Calculated properties

At the r2SCAN level, an extra F atom in amorphous Ru37Ta37N26 (mean over cells, most stable site half filled in equilibrium with ideal F2 gas) (remark: not checked against measurements; a most stable site has a host atom moved to another place, and a lower one may have been missed; a learned potential made the glass) shows a base-10 logarithm of the gas pressure in bar at 25 °C of -107.4, a base-10 logarithm of the gas pressure in bar at 100 °C of -84.1 and a base-10 logarithm of the gas pressure in bar at 400 °C of -42.8. According to RPBE on rescaled r2SCAN geometries, an added sulfur atom in amorphous MoN (averaged over supercells, half-occupancy condition for the most stable site with an ideal triplet S2 gas) (remark: not checked against measurements; a most stable site has a host atom moved to another place, and a lower one may have been missed; a cell of the glass isn't fully settled; a learned potential made the glass) has a base-10 logarithm of the gas pressure in bar at 25 °C of -12.8, a base-10 logarithm of the gas pressure in bar at 100 °C of -8.3 and a base-10 logarithm of the gas pressure in bar at 400 °C of -0.3. At the r2SCAN level, an extra Cl atom in amorphous Ru80P20 (mean over cells, most stable site half filled in equilibrium with ideal Cl2 gas) (remark: not checked against measurements; a most stable site has a host atom moved to another place, and a lower one may have been missed; a site's energy may be too low, if the glass itself settled; a learned potential made the glass) shows a base-10 logarithm of the gas pressure in bar at 25 °C of 67.9, a base-10 logarithm of the gas pressure in bar at 100 °C of 56.2 and a base-10 logarithm of the gas pressure in bar at 400 °C of 35.2. According to PBEsol on rescaled r2SCAN geometries, an added fluorine atom in amorphous Ta75Si25 (in equilibrium with ideal F2(g), most favorable site 50% filled, mean across cells) (remark: not checked against measurements; a most stable site has a host atom moved to another place, and a lower one may have been missed; a learned potential made the glass) has a base-10 logarithm of the gas pressure in bar at 25 °C of -64.6, a base-10 logarithm of the gas pressure in bar at 100 °C of -49.8 and a base-10 logarithm of the gas pressure in bar at 400 °C of -23.7. According to r2SCAN, an added argon atom in amorphous Ti37Al27C36 (mean over cells, most stable site half filled in equilibrium with ideal Ar gas) (remark: not checked against measurements; a site's energy may be too low, if the glass itself settled; a most stable site has a host atom moved to another place, and a lower one may have been missed; the glass itself settled at a site, which makes this unsure; a learned potential made the glass) has a base-10 logarithm of the gas pressure in bar at 25 °C of 66.3, a base-10 logarithm of the gas pressure in bar at 100 °C of 54.3 and a base-10 logarithm of the gas pressure in bar at 400 °C of 33.0. At the PBEsol on rescaled r2SCAN geometries level, an added nitrogen atom in amorphous Ti35Al15N50 (in equilibrium with ideal N2(g), most favorable site 50% filled, mean across cells) (remark: not checked against measurements; a learned potential made the glass) shows a base-10 logarithm of the gas pressure in bar at 25 °C of -60.1, a base-10 logarithm of the gas pressure in bar at 100 °C of -46.2 and a base-10 logarithm of the gas pressure in bar at 400 °C of -21.7. At the RPBE on rescaled r2SCAN geometries level, an added nitrogen atom in amorphous Ru37Ta37N26 (in equilibrium with ideal N2(g), most favorable site 50% filled, mean across cells) (remark: not checked against measurements; a learned potential made the glass) shows a base-10 logarithm of the gas pressure in bar at 25 °C of -15.3, a base-10 logarithm of the gas pressure in bar at 100 °C of -10.3 and a base-10 logarithm of the gas pressure in bar at 400 °C of -1.7.